According to B3LYP-D4/C-PCM, the intermediate in the aqueous cleavage of the Si-Si bond of SiH(OSiH3)(SiH3)-SiH3 (a cluster model of silicon's native oxide) by HF (3 further explicit waters, etchant at 1 mol/L, associative path; at this point: adduct) has a Si-Si distance (bond to the leaving group) of 2.354 Å, a Si-F distance (new bond) of 1.787 Å and an angle between the new bond and the bond to the leaving group of 90 degrees. According to DFT-LDA, P42/nmc-phase Hf₀.₅Zr₀.₅O₂ whose cation sites are 6.25% Eu and whose O sites are 1.56% vacant, the vacancies compensating the dopant (stress-free, one quasi-random Hf15Zr15Eu2O63 cell) (remark: not checked against measurements) has a mean optical permittivity of 5.34. According to HISS, V_Zn–2H near the a-HfO₂/a-InGaZn₄O₇ interface (2.2 Å into the amorphous InGaZn4O7 from interface 1) (remark: one site in one model; the defect moves or rebonds away from this site; includes a wider rearrangement of the stack; not checked against measurements) has a binding energy (positive if bound) relative to 2 free H atoms (charge 0 before and after) of 8.99 eV. According to r²SCAN+rVV10, an unsupported (110) nanosheet comprising 6 cationic layers of t-HfO₂ (P42/nmc) (indexed on a 3.6 × 3.6 × 5.2 Å cell, with 1 NH3 taken up on each face per 26 Å² cell) (remark: not checked against measurements; the film left that phase as it relaxed, and what it became depends on the search) has an excess stress per face along the cell's 5.04 Å edge (positive if tensile) of -4.95 N/m, an excess stress per face perpendicular to the cell's 5.04 Å edge (positive if tensile) of 0.32 N/m and a magnitude of the shear excess stress per face along the cell's 5.04 Å edge of 0.99 N/m. At the rev-vdW-DF2//r²SCAN+rVV10 level, the reaction NH2(surface) + HBr(g) → Br(surface) + NH3(g) on β-Si₃N₄(0001) terminated by 6.0 NH₂ and 6.0 NH per nm², after substitution of 6.0 NH₂ per nm² by Br (1.50 nm² cell) (remark: not checked against measurements) shows a mean reaction energy (from zero up to this coverage) of -0.28 eV and a mean reaction energy (from 4.0 per nm² up to this coverage) of -0.15 eV. According to r²SCAN-D4//ωB97X-D3(BJ), the dipolar dissociation (DD) channel e⁻ + ZrH₂ → H⁻ + [ZrH]⁺ + e⁻ (gas phase) (remark: not checked against measurements) has a thermochemical threshold energy at 0 K of 8.99 eV. At the RPBE//r²SCAN+rVV10 level, the reaction SiH2Cl2(g) → SiH2Cl* + Cl* (dissociative adsorption) at the two atoms of one dimer (bare Ge and bare Ge) on otherwise H-terminated Si₀.₇₅Ge₀.₂₅(001)-(2×1), coherently strained to Si (−1.0% strain) (2.36 nm² cell) (remark: not checked against measurements; one random arrangement of the alloy) shows an adsorption energy before reaction (negative if bound) of 0.08 eV and a reaction energy (from the separated reactants to the product) of -0.80 eV. According to r²SCAN+rVV10, octafluorocyclobutane adsorbed on bare C54-TiSi2(001) (coverage 0.64 per nm², intact) (remark: the thin slab distorts; the surface is metastable, as it has a lower form; at best metastable, as a reacted form is lower in r2SCAN+rVV10) has a net Bader charge on the adsorbate of -0.08 e and a work function change on adsorption of -0.22 eV. At the r²SCAN+rVV10+SOC level, Se-substitutional H in freestanding ML 2H-MoSe₂ (remark: such values missed their lab check) shows a transition level above valence band (+1/0) of 0.25 eV, a transition level below conduction band (+1/0) of 1.21 eV, a transition level relative to the vacuum level (+1/0) of -5.23 eV, a transition level above valence band (0/-1) of 1.12 eV, a transition level below conduction band (0/-1) of 0.35 eV and a transition level relative to the vacuum level (0/-1) of -4.36 eV. At the DD-r²SCAN level, a substitutional Zn impurity at the Ga site in GaP (in its lowest form at each charge) (remark: not checked against measurements) shows a relaxation volume (charge -1, Fermi level at the valence band top) of -0.8 Å³, a relaxation volume (charge -1, Fermi level at the conduction band bottom) of 2.1 Å³, a slope of the formation energy with tensile biaxial strain in the (001) plane (charge -1, Fermi level at the valence band top) of 5 meV/% and a slope of the formation energy with tensile strain under uniaxial stress along [110] (charge -1, Fermi level at the valence band top) of 3 meV/%. At the HSE06 hybrid DFT level, interstitial O paired with a substitutional Al atom in Si (charge 0, spin 1/2, about Cs symmetry, nucleus: Si with 4 Si at 2.35 to 2.36 Å, 3.64 Å from the atom with the most spin) (remark: this charge is never the stable one; probably depends on the cell's size; sensitive to the k-mesh; the isotropic part lacks core polarization) shows an isotropic ²⁹Si hyperfine coupling a of -20.4 MHz and an axial ²⁹Si hyperfine coupling b (A∥ = a + 2b) of -7.40 MHz. According to r2SCAN meta-GGA, a Zn atom (bonded to 4 O; 2.54 Å from the defect) at interstitial H (charge -1; as a hydroxyl; nearest metals Zn at 2.4 Å, Zn at 2.5 Å, Zn at 2.6 Å, In at 3.1 Å and Ga at 3.3 Å) in InGaZnO₄ (amorphous, low density, 5.24 g/cm³) (remark: not checked against measurements; a learned potential made the glass; metals trap two of the electrons, and in HSE06 such forms are almost never as stable as charge +1; includes a lasting rearrangement of the glass; without the cell's charged background, about 0.2 eV higher per unit of positive charge; with the core hole its sign may differ) has an initial-state Zn 1s binding-energy shift (relative to its element's mean in the defect-free film) of -0.53 eV and an initial-state Zn 1s binding-energy shift (relative to the same atom without the defect) of -0.03 eV. At the ωB97M-V/SMD//B3LYP-D4 level, Zr–N bond cleavage in ZrF₃-NHZr(OH)₃ (a cluster model of an oxidized zirconium nitride surface) by HCl in aqueous solution (3 further explicit waters, etchant at 1 mol/L, its parts already together, a path on which the metal first binds the new group) (remark: this method missed its lab check; the metal has fewer neighbors than in many solids, so may react far more easily than its film; the metal may hold too few waters; ωB97M-V's barriers on metals are below measured ones; forms with a further bridge, which can be much lower, were left out) shows a gas-phase electronic part of the Gibbs energy barrier at 25 °C of 65.1 kJ/mol, a continuum solvation part of the Gibbs energy barrier at 25 °C of 0.6 kJ/mol, a zero-point part of the Gibbs energy barrier at 25 °C of -3.6 kJ/mol, a thermal enthalpy part of the Gibbs energy barrier at 25 °C of -0.7 kJ/mol and an entropic (-TΔS) part of the Gibbs energy barrier at 25 °C of 1.8 kJ/mol. At the a mean-field microkinetic model on rev-vdW-DF2 (worse than guessing on published processes) level, plasma-free ALD of Rh metal on Rh(111) with [RhCl(PF₃)₂]2 and B₂H₆ (doses: 10 Pa for 2 s then 100 Pa for 10 s, with 5 s purges) (remark: this model missed its lab check; saturation is unsure, as dense layers rebuild the surface; self-limited growth) shows a net Rh growth per cycle (100 °C) of 3.3 atoms/nm². According to r²SCAN-D4//ωB97X-D3(BJ), the gas-phase dissociative electron attachment e⁻ + GaMe2(NH2) → GaMe2 + NH2⁻ (remark: not checked against measurements) has a thermochemical threshold energy at 0 K of 3.25 eV. According to r²SCAN + Boltzmann transport with a constant mean free path, Nb2CS MAX phase (P63/mmc) (r2SCAN structure) (remark: this method missed its lab check; the bands' parts of the mean Hall coefficient nearly cancel, so unequal scattering could change even its sign; so anisotropic that a polycrystal's value can lie far from the mean) has an apparent carrier density from the size of the mean Hall coefficient at 295 K of 13.9 ×10²² cm⁻³ and a Hall mobility at 295 K per nm of mean free path of 0.382 cm²/(V s). According to HSE06 + transition-state theory with a kT/h prefactor, a Ge dangling bond (backed by two O and one Ge) near the interface of GeO2 on Ge(001) (model 2) (1.1 Å into the amorphous GeO2 from interface 1, total charge 0, reaction: Ge• + HF → Ge-F + H) (remark: one path at one site in one model; a route with other bond changes is lower; an end point may not be fully relaxed; more than one step, with one saddle converged; not checked against measurements) has a log10 of the zero-point-corrected reverse rate per second (at 125 °C) of 3.6 and a log10 of the zero-point-corrected reverse rate per second (at 400 °C) of 7.6. According to r²SCAN with semicore states, a Ga atom (bonded to 5 O at 1.83 to 2.08 Å) in amorphous In-Ga-Zn oxide (In:Ga:Zn = 4:1:1) (defect-free, quenched sample 3) (remark: such values missed their lab check; a learned potential made the glass) has a quadrupole coupling C_Q of ⁷¹Ga of 14.2 MHz. According to transition-state theory on optB88-vdW//r²SCAN+rVV10 (no better than guessing on published processes), the initial uptake of Hf(NO3)4 with no inhibitor on pristine Cu(111) compared to a-SiO₂ with a surface OH density of 4.1 per nm² (precursor at 10 Pa) (remark: r2SCAN+rVV10 missed its lab check on sticking probabilities; first steps on ideal surfaces, not a film's selectivity; one patch of a glass that a learned potential made; the limits are for a further step that takes 1 s or no time; the slab has a lower form; this approach missed its lab check on selectivity; uptake on Cu(111) may be too high) has a lower limit of log10 of the uptake rate on Cu(111) over that on SiO2 (150 °C) of 0.0 and a upper limit of log10 of the uptake rate on Cu(111) over that on SiO2 (150 °C) of 1.5. At the harmonic transition-state theory on optB88-vdW//rev-vdW-DF2 level, O₂(ads) → 2 O(ads) on W(110) (remark: the same calculation in rev-vdW-DF2 missed its lab check on barriers; it probably has a faster way to split; the saddle is mainly another motion than the bond's breaking) shows a log10 of the forward rate constant in s⁻¹ (200 °C) of 11.5, a log10 of the forward rate constant in s⁻¹ (300 °C) of 11.6, a log10 of the forward rate constant in s⁻¹ (400 °C) of 11.8, a log10 of the backward rate constant in s⁻¹ (300 °C, per site at unit coverages) of -48.4 and a log10 of the reaction probability per collision from the gas (300 °C) of 0.0. According to RPBE//rev-vdW-DF2, the bond-breaking step that turns adsorbed CH₃N(CH₃)CH₂CHN(CH₃)CH₃ into adsorbed CH₃N(CH₃)CH₂CHN(CH₂)CH₃ plus hydrogen adatom on Al/Co-terminated CoAl(110) has an activation barrier from the adsorbed reactant of 0.53 eV. At the rev-vdW-DF2 on r²SCAN+rVV10 geometries level, one Rh atom on free-standing monolayer 1H-MoS2 with one S vacancy in the upper face, at 4% biaxial tension (remark: not checked against measurements) shows a barrier to pass through the sheet from where it lands (from above) of 2.74 eV and a barrier to pass through the sheet from where it lands (from below) of 1.02 eV. At the rev-vdW-DF2//r²SCAN+rVV10 level, MoCl5 adsorbed on a full inhibitor layer of acetylacetone (enol) (bound by Hacac + OH* → C5H7O2* + H2O; 3.1 per nm²) on amorphous Ta₂O₅ surface bearing 4.7 OH groups per nm² (1.27 nm² cell) (remark: not checked against measurements; one patch of a glass that a learned potential made; the slab has a lower form) shows a molecular adsorption energy (negative if bound) of -0.86 eV. According to r2SCAN meta-GGA, H interstitial in amorphous In-Ga-Zn-O (In:Ga:Zn = 2:1:1) (171-atom sample no. 7, Fermi level at the conduction band minimum, against ½H2) (remark: a learned potential made the glass; not checked against measurements) has a formation energy at the most stable site (charge +1) of -1.37 eV and a formation energy at the most stable site (charge -1, counting only the hydride at -1) of 0.65 eV.